| formula | symmetry | system | method | remark | result |
|---|---|---|---|---|---|
| H–Si(100)(2×1) with one Si–H bond per dimer atom | - | surface Si atom (bonded to H and 2 Si, and to In of the adsorbate; 0.1 Å above the adsorbate-free surface's top heavy atom) beside reacted InCl3 (inserted into a surface Si-Si bond), adsorption density 0.85 nm⁻² | r²SCAN+rVV10 | other products may be lower | bond distance R(Si–H) 1.50 Å; bonded Si–Si distance 2.35 Å; surface–adsorbate Si–In bond length 2.55 Å |
| H-covered Si0.5Ge0.5(100)-(2×1) in which both atoms of every dimer carry one H each | - | inhibitor layer of (dimethylamino)trimethylsilane (bound by SiMe3(NMe2) + H* → SiC3H9* + C2H7N), 1.22 nm² supercell, coverage of 0.8 molecules/nm² | r²SCAN+rVV10 | this layer may not form | mean interatomic distance of the Si-Ge bonds to the surface 2.41 Å; mean qB of the largest adsorbed fragment of each molecule 0.32 e; change in the cell's dipole moment from the uninhibited surface (positive if its positive end points outward) 0.24 e Å |
| low-density amorphous InGaZnO4 (5.53 g/cm³) | - | Ga atom (neighbours O at 1.82, 1.83 and 1.87 Å; H at 1.62 Å; nearest metal Ga at 3.05 Å; 1.62 Å from the defect) at an O vacancy holding one H (charge -1; as H on metal; the missing O was bonded to 1 In, 1 Ga and 1 Zn; nearest metals Ga at 1.8 Å, Zn at 1.9 Å, In at 2.6 Å, Ga at 2.8 Å and Ga at 3.4 Å) | HSE06 ΔSCF on r²SCAN geometries | not checked against measurements; a learned potential made the glass; metals trap two of the electrons, and in HSE06 such forms are almost never as stable as charge +1; without the cell's charged background, about 0.2 eV higher per unit of positive charge | XPS chemical shift ΔEb of the Ga 2p level relative to its mean in the defect-free film 0.89 eV |
| (Gd, Ti)-codoped ZrO2 in the antipolar Pbca structure (6.25% and 3.12% cation substitution, respectively, with compensating vacancies at 1.56% of O sites) | - | cell and ions relaxed to zero stress, single Zr29Gd2TiO63 SQS cell | r2SCAN | not checked against measurements; 4f levels left out | calculated Eg (counting any defect levels) 3.65 eV |
| TiN | Fm-3m | isotropic in-plane tensile strain, (111) orientation, out-of-plane lattice spacing optimized | r2SCAN | past the first instability in r2SCAN | relative volume change at 20% biaxial strain 20.0 % |
| the reaction CHCCHCCHCO* → CHCCHCCH* + CO* on Ru(0001) | - | - | RPBE//rev-vdW-DF2 | - | intrinsic activation energy of the surface step, from the adsorbed reactant 0.70 eV |
| gaseous GeCl(NH2)3⁺ | - | doublet, cation of: triaminochlorogermane | ωB97X-D3(BJ) | - | lowest integrated Hirshfeld spin density on an amido (NH2) ligand 0.00; maximum spin population on an individual amido ligand from Hirshfeld analysis 0.49 |
| one H substituting for O in amorphous In-Ga-Zn oxide (In:Ga:Zn = 3:1:1) | - | EF = E_CBM, μ referenced to ½O2 and ½H2 | HISS | a learned potential made the glass; not checked against measurements | root-mean-square deviation of the formation energy from its site average, charge +1 0.52 eV |
| amorphous multicomponent oxide with In, Ga and Zn cations in a mole ratio of 3:1:2 | - | O atom (bonded to 3 Ga; 2.70 Å from the defect) at an O vacancy holding one H (charge -1; as H on metal; the missing O was bonded to 2 In and 1 Ga; nearest metals Ga at 1.8 Å, In at 2.2 Å, In at 2.4 Å, Ga at 3.4 Å and Zn at 3.5 Å) | HSE06 on r²SCAN geometries | such values missed their lab check; a learned potential made the glass; it may ionize in a larger cell; metals trap two of the electrons, and in HSE06 such forms are almost never as stable as charge +1 | ¹⁷O quadrupole coupling constant (C_Q) 6.00 MHz |
| ZrAl3 | I4/mmm | chemical (antisite) disorder, D0_23 structure, long-range order parameter S = 0.00 (1 = ordered, 0 = random), static lattice, orientationally averaged | LDA + Kubo-Greenwood on PBEsol geometries | not checked against measurements; the lattice partly rebuilt itself on relaxing; a cell changed shape, which a film might not allow | residual electrical resistivity 129 uOhm cm |
| gas-phase dissociative electron attachment e⁻ + Ta(NtBu) → Ta⁻ + NtBu | - | - | PBE0-D3(BJ)//ωB97X-D3(BJ) | not checked against measurements; an atom's spin-orbit lowering may be too small | thermodynamic threshold energy at 0 K 5.54 eV |
| (101) surface of α-cristobalite SiO2 with a single-silanol density of 4.9 nm⁻² | - | F atom (in CF2; bonded to C; one of 2 alike) of reacted CF2 (turned into CHF2O (with OH from the slab, on Si)), adsorption density 0.61 nm⁻² | r²SCAN+rVV10 | other products may be lower | bond distance R(F–C) 1.37 Å; z coordinate relative to the highest non-hydrogen atom of the slab without adsorbate 0.9 Å |
| the reaction Rh(acac)3* → Rh(CH3C(O)CHC(CH2)O)(acac)2* + H* on Rh(111) precovered with 23.5 B per nm² | - | 1.57 nm² cell, acac: acetylacetonate | optB88-vdW//rev-vdW-DF2 | the same calculation in rev-vdW-DF2 missed its lab check on clean surfaces' barriers; the layer has a lower arrangement that the search missed; the surface itself rearranges; the search may have missed a lower arrangement of the layer | ETS relative to the gas-phase reactant -0.84 eV |
| O atom elimination from IrOBr4 upon gas-phase electron capture to leave the IrBr4⁻ anion | - | - | CCSD(T)//ωB97X-D3(BJ) | not checked against measurements; a large triples correction | thermodynamic threshold energy at 0 K -1.27 eV |
| a free-standing (101) film of 7 cation layers cut from rutile (P42/mnm) SnO2 | - | bare | one-shot HSE06 on r²SCAN+rVV10 orbitals and geometries | not checked against measurements; a one-shot gap may be too wide; the k-mesh can miss a band edge | depth of the bulk conduction band minimum below the mean vacuum level of the two faces 5.80 eV |
| imidazole adsorbed on 4H-SiC(0001), with one OH on each top Si atom | - | not dissociated, surface concentration 1.02E14 cm-2 | ωB97M-V//r²SCAN+rVV10 | not checked against measurements; an idealized termination | adsorption energy, negative when adsorption is favourable -0.51 eV |
| TaN | P-6m2 | O bound to the N vacancy, O with 6 Ta and 8 N neighbors | r2SCAN | not checked against measurements | ZPE-uncorrected E_bind(O_i–vacancy) with attraction taken as positive 5.93 eV; interstitial O–vacancy binding energy including zero-point energy (positive = attractive) 5.99 eV |
| adsorbed CCC on the Ru/Si-terminated (110) surface of CsCl-type RuSi | - | - | r²SCAN+rVV10//rev-vdW-DF2 | the same calculation in rev-vdW-DF2 missed its lab check | reaction energy of formation from gaseous CH4 and gaseous H2 6.76 eV |
| MgCl2 (bulk) | R-3m | etch reaction MgCl2(s) + en(g) → MgCl2(en)(g) (en = ethylenediamine) | r²SCAN+rVV10 | - | overall energy of reaction per atom etched 0.39 eV |
| diffusion of subsurface F toward the Al/Rh-terminated RhAl(110) surface | - | 1.3 F atoms/nm², from its most stable site 2.15 to 4.3 Å deep to that on the surface | r²SCAN+rVV10 on rescaled rev-vdW-DF2 geometries | not checked against measurements | ZPE-uncorrected overall barrier 0.41 eV |
| Be-doped, O-deficient tetragonal HfO2 (P42/nmc) with Be on 3.12% of cation sites and compensating vacancies on 1.56% of O sites | - | cell and ions relaxed to zero stress, single Hf31BeO63 SQS cell | r²SCAN+rVV10 | not checked against measurements; the tetragonal cell is distorted, and is tetragonal only on average | minimum pseudocubic lattice parameter 5.050 Å; median of the three pseudocubic lattice parameters 5.055 Å; pseudocubic long-axis length 5.170 Å |
| GaP | F-43m | CTB on (111), twinned by rotation, not reflection, normal strain −3%, stress held constant and its work counted, boundary recurring every 34 Å | HSE06 on r²SCAN geometries | not checked against measurements | calculated band gap of the unfaulted crystal 1.977 eV |
| Ni3La2 | Cmce | relaxed using the r2SCAN functional, a the shortest axis and b the longest | HSE06 + Boltzmann transport with a constant mean free path | not checked against measurements | three-axis-averaged transverse orbital Δρ/ρ(0) at Bℓ = 100 T nm (ℓ the mean free path) 2.7 %; three-axis-averaged transverse orbital Δρ/ρ(0) at Bℓ = 1000 T nm (ℓ the mean free path) 70 %; relative resistivity change from orbital motion in a longitudinal magnetic field, averaged over three axes at Bℓ = 100 T nm 1.1 %; relative resistivity change from orbital motion in a longitudinal magnetic field, averaged over three axes at Bℓ = 1000 T nm 22 % |
| cubic Y2O3 | - | Pd in an interstitial position | HSE06 | - | d_min(Pd–O), q = +4 2.03 Å; d_min(Pd–O), q = +3 2.06 Å; d_min(Pd–O), q = +2 2.25 Å; d_min(Pd–O), q = +1 2.27 Å; d_min(Pd–O), q = 0 1.99 Å; d_min(Pd–O), q = -2 2.41 Å |
| monoclinic P21/c Hf0.5Zr0.5O2 with 6.25% cation-site Eu doping and 1.56% of O sites vacant for charge compensation | - | cell and ions relaxed to zero stress, single Hf15Zr15Eu2O63 SQS cell | r²SCAN+rVV10 | not checked against measurements | minimum pseudocubic lattice parameter 5.138 Å; median of the three pseudocubic lattice parameters 5.228 Å; pseudocubic long-axis length 5.297 Å |
| gaseous CuCp(SMe2) | - | name: (cyclopentadienyl)(dimethyl sulfide)copper | B2GP-PLYP-D3(BJ)//ωB97X-D3(BJ) | not checked against measurements; the double hybrid and the other functionals disagree | vertical IP 7.78 eV; vertical detachment energy of the anion (weakly bound fragments) 3.96 eV |
| an isolated pair of neutral In and I atoms | - | lowest electronic state found, spin-unrestricted | scalar-relativistic r²SCAN | - | ⟨S²⟩(R = 0.8 Å) 2.16; ⟨S²⟩(R = 0.9 Å) 0.00; ⟨S²⟩(R = 1 Å) 0.00; ⟨S²⟩(R = 1.1 Å) 0.00; ⟨S²⟩(R = 1.2 Å) 0.00; ⟨S²⟩(R = 1.3 Å) 0.00 |
| S-doped Σ3 (112)[1-10] symmetric tilt grain boundary of fcc Ir | - | substituted for Ir, areal solute concentration 5.52 atoms/nm² | PBEsol + SOC + Landauer transport | the same calculation in r2SCAN missed its lab check on pure metals' clean boundaries; may not be converged | excess specific resistance relative to the clean boundary 0.241 fΩ m²; area-normalized resistance 0.842 fΩ m²; mean electron reflectance 61.6 %; Landauer–Büttiker conductance per unit area 0.7309 ×10¹⁵ S/m² |
| gaseous chlorodimethylaluminium dimer ([AlMe2Cl]2) | - | C atom (bonded to 3 H and Al; one of 4 alike), isolated molecule | RPBE ΔSCF on r²SCAN+rVV10 geometries | its lab check passed, but lacked some of these elements | C 1s BE (vs. E_vac, one-point calibration to experiment) 289.50 eV; ΔEB(C 1s) relative to C bound to 4 H in CH4(g) -1.34 eV |
| the gas-phase reaction NCCHO → HCN + CO | - | - | optB88-vdW//PBE0-D3(BJ) | not checked against measurements | ΔrH(298 K) -1.4 kJ/mol |
| Σ5 (310)[001] symmetric tilt coincidence-site-lattice boundary in CsCl-type IrAl with Ti occupying the Al site | - | one solute per 0.85 nm² of boundary area | RPBE | not checked against measurements | min E_seg vs. substitutional solute in bulk IrAl (E_seg < 0: segregation favored) -0.52 eV |
| polar orthorhombic (Pca21) HfO2 with Er on 12.5% of the cation sites and compensating vacancies on 3.12% of the O sites | - | stress-free, one quasi-random Hf28Er4O62 cell | PBEsol | - | one third of the trace of the static dielectric tensor at fixed strain 23.5; long-axis (a) static dielectric constant, strain-clamped 20.3; εb at fixed strain (static) 23.8; ε33^S (static, polar axis c) 26.5 |